[HSE06 ΔSCF on r2SCAN+rVV10 geometries] hydroxylated (0001) surface of wurtzite ZnO with 5.6 bridging OH groups per nm², surface Zn atom (bonded to 3 O, and to O of the adsorbate; 1.4 Å below the adsorbate-free surface's top heavy atom; one of 2 alike) beside intact adsorbed Mo(CO)6, adsorbed at a surface density of 0.92 × 10¹⁴ per cm² (remark: its lab check passed, but had no case like this; the slab has an unscreened polarization field; the slab's own field lowers the top's lines by roughly 0.2 eV against the substrate's; a bond of the surface opens): zinc 2p3/2 core-electron binding energy shift (ΔCEBE) from the same level in the substrate = 0.23 eV